First-principles data

NaCuHgSiS4 (I-4) / PET-MAD-S 1.6 (machine-learned potential) / E_f -0.70 eV atom⁻¹
Na₂ScO₆Cl (R-3, no. 148) / GGA-PBEsol / lowest zone-center optical phonon frequency (negative if imaginary) 86.77 cm^-1
zinc-blende aluminum monophosphide / r2SCANh / calculated minimum vertical band gap 4.505 eV [experimental value: smallest direct gap 3.6 eV (cubic, 4.2 K, at Γ point)]
ZrNbVN3 (P-3m1) / MS-PBEl / calculated band gap 0.00 eV
VNi₂Zn (P4/mmm, no. 123), fixed VRu₂Zn cell / SCAN / D(E) averaged from about 0.2 eV below to about 0.2 eV above EF 0.723 states/eV per atom / mean Fermi speed 2.676 10⁵ m/s / spin polarization near the Fermi level -1.67 % / largest local spin magnetic moment μ_spin 1.397 Bohr magnetons
Na₃TiF₇ (R3m, no. 160) / r²SCAN / one-third of the trace of the high-frequency dielectric tensor 2.106 / static refractive index n(0) averaged over directions 1.451 / signed birefringence (nε − nω) 0.008
HfPtSi (Pnma, no. 62) / GGA-PBEsol / incompressibility 210 GPa
CuCNSe (P6₃mc, no. 186) / PET-OMat-S (machine-learned potential) / modulus of rigidity (Hill average) 15.24 GPa / polycrystalline Young's modulus (Hill) 40.69 GPa / elastic modulus C11 46.66 GPa / elastic modulus C12 27.56 GPa / elastic modulus C13 22.01 GPa / elastic modulus C33 178.9 GPa